Calculated properties

formula & symmetry & functional & result \\
\hline
Bi2CrO6 & Aea2, #41 & DFT (r2SCAN) & elastic modulus c44 38.7 GPa; elastic modulus c55 24.1 GPa; elastic modulus c66 42.9 GPa \\
Cu2CdSiTeS3 & Cm, #8 & DFT (r2SCAN) & elastic modulus c44 38.6 GPa; elastic modulus c55 37.8 GPa; elastic modulus c66 18.0 GPa; elastic modulus c15 0.5 GPa; elastic modulus c25 -1.0 GPa; elastic modulus c35 1.5 GPa \\
SrMg2BiSb & P3m1 & r²SCAN+rVV10 and r²SCAN & elastic modulus c11 79.8 GPa; elastic modulus c12 24.7 GPa; elastic modulus c13 21.4 GPa; elastic modulus c33 70.9 GPa; elastic modulus c44 30.2 GPa; elastic modulus c14 5.9 GPa \\
Cu2TeS3 & Cc, #9 & DFT (r2SCAN) & elastic modulus c46 -9.3 GPa \\
Dion–Jacobson layered perovskite CsBiNb2O7 & - & DFT (r2SCAN) & elastic modulus c44 68.2 GPa; elastic modulus c55 29.4 GPa; elastic modulus c66 31.0 GPa \\
YBiSe3 & R3m, #160 & r²SCAN+rVV10 and r²SCAN & elastic modulus c11 85.4 GPa; elastic modulus c12 24.4 GPa; elastic modulus c13 16.7 GPa; elastic modulus c33 43.4 GPa; elastic modulus c44 14.9 GPa; elastic modulus c14 -6.3 GPa \\
Cu8Fe2O5(PO4)4 & C2, #5 & r²SCAN+U and HSE06 & elastic modulus c11 132 GPa; elastic modulus c12 67.4 GPa; elastic modulus c13 77.1 GPa; elastic modulus c22 179 GPa; elastic modulus c23 83.6 GPa; elastic modulus c33 218 GPa \\
CuHg2AlS4 & I-4, #82 & DFT (r2SCAN) & elastic modulus c16 -0.7 GPa \\
Fe2OF3 & Amm2, #38 & r²SCAN+U and HSE06 & elastic modulus c11 227 GPa; elastic modulus c12 113 GPa; elastic modulus c13 95.8 GPa; elastic modulus c22 220 GPa; elastic modulus c23 45.0 GPa; elastic modulus c33 262 GPa \\
InAlVF6 & P312, #149 & r²SCAN+U and HSE06 & elastic modulus c11 83.5 GPa; elastic modulus c12 49.5 GPa; elastic modulus c13 26.3 GPa; elastic modulus c33 45.5 GPa; elastic modulus c44 9.9 GPa; elastic modulus c15 3.1 GPa \\
CoAlCr4S8 & F-43m, #216 & r²SCAN and HSE06 & elastic modulus c11 146 GPa; elastic modulus c12 72.3 GPa; elastic modulus c44 51.6 GPa \\
LiMnP3O9 & P212121, #19 & r²SCAN+U and HSE06 & elastic modulus c11 132 GPa; elastic modulus c12 59.6 GPa; elastic modulus c13 50.1 GPa; elastic modulus c22 141 GPa; elastic modulus c23 37.6 GPa; elastic modulus c33 141 GPa \\
Zn4CoO5 & P3m1, #156 & r²SCAN+U and PBEsol+U & elastic modulus c11 207 GPa; elastic modulus c12 129 GPa; elastic modulus c13 114 GPa; elastic modulus c33 218 GPa; elastic modulus c44 35.9 GPa; elastic modulus c14 -0.9 GPa \\
K6MnTe4 & P63mc, #186 & r²SCAN+rVV10 and HSE06 & elastic modulus c11 33.4 GPa; elastic modulus c12 14.4 GPa; elastic modulus c13 13.1 GPa; elastic modulus c33 17.5 GPa; elastic modulus c44 9.0 GPa \\
Ni2Mo3O8 & P63mc, #186 & r²SCAN+U and HSE06 & elastic modulus c11 365 GPa; elastic modulus c12 143 GPa; elastic modulus c13 120 GPa; elastic modulus c33 262 GPa; elastic modulus c44 29.1 GPa \\
r-BN & R3m & r²SCAN+rVV10 and r²SCAN & elastic modulus c11 934 GPa; elastic modulus c12 204 GPa; elastic modulus c13 -0.8 GPa; elastic modulus c33 38.3 GPa; elastic modulus c44 6.9 GPa; elastic modulus c14 4.0 GPa \\
Gd7YO12 & I212121, #24 & r²SCAN and HSE06 & elastic modulus c11 209 GPa; elastic modulus c12 110 GPa; elastic modulus c13 110 GPa; elastic modulus c22 208 GPa; elastic modulus c23 110 GPa; elastic modulus c33 209 GPa \\
Sr3As4 & Fdd2 & r²SCAN+rVV10 and r²SCAN & elastic modulus c11 76.6 GPa; elastic modulus c12 27.7 GPa; elastic modulus c13 22.2 GPa; elastic modulus c22 79.8 GPa; elastic modulus c23 25.9 GPa; elastic modulus c33 80.3 GPa \\
ZnIn2Te2Se2 & C2, #5 & r²SCAN+rVV10 and r²SCAN & elastic modulus c11 83.0 GPa; elastic modulus c12 28.5 GPa; elastic modulus c13 11.5 GPa; elastic modulus c22 46.5 GPa; elastic modulus c23 24.7 GPa; elastic modulus c33 56.5 GPa \\
LiAlAs2O7 & C2 & DFT (r2SCAN) & elastic modulus c11 192 GPa; elastic modulus c12 67.0 GPa; elastic modulus c13 92.1 GPa; elastic modulus c22 191 GPa; elastic modulus c23 77.4 GPa; elastic modulus c33 251 GPa \\
CuBS2 & P21 & DFT (r2SCAN) & elastic modulus c44 31.0 GPa; elastic modulus c55 24.7 GPa; elastic modulus c66 41.1 GPa; elastic modulus c15 -3.4 GPa; elastic modulus c25 8.4 GPa; elastic modulus c35 23.7 GPa \\
Cu2MgSiSeS3 & Cm & DFT (r2SCAN) & elastic modulus c11 129 GPa; elastic modulus c12 46.9 GPa; elastic modulus c13 60.9 GPa; elastic modulus c22 128 GPa; elastic modulus c23 65.2 GPa; elastic modulus c33 95.9 GPa \\
Ag2O3 & Fdd2 & DFT (r2SCAN) & elastic modulus c44 53.8 GPa; elastic modulus c55 25.6 GPa; elastic modulus c66 58.0 GPa \\
AlVAsO6 & P42nm, #102 & r²SCAN+U and HSE06 & elastic modulus c11 353 GPa; elastic modulus c12 192 GPa; elastic modulus c13 165 GPa; elastic modulus c33 535 GPa; elastic modulus c44 168 GPa; elastic modulus c66 255 GPa \\
AgC4N3 & Ima2, #46 & r²SCAN+rVV10 and r²SCAN & elastic modulus c11 56.0 GPa; elastic modulus c12 22.2 GPa; elastic modulus c13 51.3 GPa; elastic modulus c22 21.4 GPa; elastic modulus c23 23.8 GPa; elastic modulus c33 65.2 GPa \\
CaAg2SnSe4 & I222, #23 & r²SCAN+rVV10 and r²SCAN & elastic modulus c44 3.7 GPa; elastic modulus c55 10.7 GPa; elastic modulus c66 3.0 GPa \\
Cu2CdSiTe2Se2 & Fmm2, #42 & r²SCAN+rVV10 and r²SCAN & elastic modulus c44 32.6 GPa; elastic modulus c55 32.7 GPa; elastic modulus c66 15.3 GPa \\
CaO2 & Pna21, #33 & DFT (r2SCAN) & elastic modulus c44 45.2 GPa; elastic modulus c55 50.4 GPa; elastic modulus c66 71.4 GPa \\